* Sn3Se2Te (Immm), neutral Sn vacancy (site 2 of 2), 30-atom cell, from the pure elements: rSCAN (remark: doubtful: it includes the strain energy of another functional's geometry) formation energy 0.11 eV
* Y₂AlSi₂ (C2/m), neutral Y-on-Al antisite (Y(Al)), under +1.5% of biaxial strain in the (001) plane, 35-atom cell, from the pure elements: DFT-PBEsol formation energy 0.70 eV
* NbMoAl₁₀ (R3̄), neutral Mo-on-Nb antisite (Mo(Nb)), 48-atom cell, from the pure elements: MACE-MPA-0 (machine-learned potential) formation energy 0.09 eV
* ilmenite sodium antimonate (R3̄), neutral Na-site vacancy (V(Na)), 40-atom cell, from the pure elements: DFT-PBEsol formation energy 5.32 eV
* Ti₂Ta₂NbVC₆ (Amm2), neutral C-site vacancy (v(C)) (site 2 of 6), 24-atom cell, from the pure elements: DFT-r2SCAN formation energy 0.35 eV
* lanthanum nickel borocarbide (I4/mmm), neutral C-site vacancy (V(C)), 30-atom cell, from the pure elements: DFT-PBE (remark: doubtful: it includes the strain energy of another functional's geometry) formation energy 0.93 eV
* SnSi5C6 (Cm), neutral C vacancy (site 5 of 6), 24-atom cell, from the pure elements: DFT-PBE formation energy 4.08 eV
* Hf₂ZrSe₅Te, neutral Te-on-Se antisite (Te(Se)) (site 3 of 5) in a sheet, 27-atom cell, from the pure elements: DFT-PBE (remark: doubtful: it includes the strain energy of another functional's geometry) formation energy 0.83 eV
* VPtNi (Pmmm), neutral V vacancy (next to 2 Ni, 8 Pt and 2 V), 36-atom cell, from the pure elements: DFT-PBEsol formation energy 2.93 eV
* TiNbAl₆ (C2/m), neutral Al-site vacancy (V(Al)) (next to 8 Al, 2 Nb and 2 Ti), 24-atom cell, from the pure elements: PET-MAD-S 1.6 (machine-learned potential) formation energy 2.24 eV
* Sc₂AlN₃ (P3̄m1), neutral Al-site vacancy (V(Al)), 24-atom cell, from the pure elements: DFT-r2SCAN (remark: doubtful: it includes the strain energy of another functional's geometry) formation energy 8.68 eV
* rutile hafnia (P4₂/mnm), neutral H in an interstitial position (Hᵢ), 24-atom cell, O-rich: AM05 (remark: doubtful: it includes the strain energy of another functional's geometry) formation energy 2.46 eV
* Na₅LiF₆ (P3̄m1), neutral interstitial Li (Liᵢ), 36-atom cell, from the pure elements: DFT-PBE formation energy 1.92 eV
* rhombohedral antimony, neutral C in an interstitial position (Cᵢ), 32-atom cell, from the pure elements: PBE+D3(BJ) (remark: doubtful: it includes the strain energy of another functional's geometry) formation energy 4.04 eV
* PdSe2 (Pbca), neutral Se-on-Pd antisite, 24-atom cell, Se-rich: rVV10 formation energy 1.11 eV
* rutile-type iridium dioxide, neutral O-site vacancy (V(O)), 24-atom cell, O-rich: RPBE (remark: doubtful: it includes the strain energy of another functional's geometry) formation energy 2.83 eV
* K₃B₂Ta₂NbO₁₂ (Amm2), neutral interstitial B (Bᵢ), 40-atom cell, from the pure elements: MACE-MPA-0 (machine-learned potential) formation energy 3.02 eV
* ordered In₀.₁₂₅Ga₀.₈₇₅Se (P1), neutral Ga-site vacancy (V(Ga)) (site 4 of 7), 32-atom cell, from the pure elements: PBE+D3(BJ) (remark: doubtful) formation energy 2.27 eV
* thallium(I) iodide (I4/mmm), neutral interstitial I (Iᵢ), under +1% of biaxial strain in the (001) plane, 32-atom cell, I-rich: DFT-r2SCAN (remark: doubtful: it includes the strain energy of another functional's geometry) formation energy 1.03 eV
* CdMnSe2 (C2/m), neutral Mn-on-Cd antisite, 32-atom cell, from the pure elements: PET-OMat-S (machine-learned potential) (remark: doubtful) formation energy 0.33 eV
* Ag₃In (P3̄m1), neutral Ag-site vacancy (V(Ag)) (next to 9 Ag and 3 In), 36-atom cell, Ag-rich: PET-OMat-S (machine-learned potential) formation energy 0.65 eV
* WCr₂Si₆ (C222), neutral Cr-on-W antisite (Cr(W)), 36-atom cell, from the pure elements: DFT-PBEsol formation energy -0.29 eV
* half-Heusler LuPtBi, neutral Bi-on-Pt antisite (Bi(Pt)), 24-atom cell, from the pure elements: PET-MAD-S 1.6 (machine-learned potential) formation energy 4.97 eV
* Rb₃TaO₈ (I4̄2m), neutral Rb-site vacancy (V(Rb)) (12-fold site), 24-atom cell, from the pure elements: MACE-MPA-0 (machine-learned potential) formation energy 3.41 eV
* aluminum nitride (F4̄3m), neutral Al-site vacancy (V(Al)), 32-atom cell, Al-rich: DFT-PBE formation energy 8.95 eV
* α-Si3N4 (P31c), neutral Si vacancy (site 2 of 2), 28-atom cell, N-rich: PBEsol+D3 formation energy 8.40 eV
* LaPd₂Ga₃ (P6/mmm), neutral La-site vacancy (V(La)), 36-atom cell, from the pure elements: SevenNet-l3i5 (machine-learned potential) formation energy 3.33 eV
* InGa3As4 (Amm2), neutral As vacancy (next to 4 Ga), 32-atom cell, from the pure elements: DFT-r2SCAN formation energy 3.84 eV
* ZrTaB4 (P6/mmm), neutral O interstitial, 24-atom cell, from the pure elements: DFT (LDA) (remark: doubtful: it includes the strain energy of another functional's geometry) formation energy 0.99 eV
* Ta₂BP (R3̄m), neutral C in an interstitial position (Cᵢ), 28-atom cell, from the pure elements: DFT-r2SCAN formation energy 2.90 eV
* NbTi₃O₈ (Pmm2), neutral O-site vacancy (V(O)) (site 5 of 6), 24-atom cell, from the pure elements: DFT (LDA) (remark: doubtful: it includes the strain energy of another functional's geometry) formation energy 6.13 eV
* FeB-type HfSi (Pnma), neutral Hf interstitial, 32-atom cell, Hf-rich: rev-vdW-DF2 (remark: doubtful: it includes the strain energy of another functional's geometry) formation energy 6.93 eV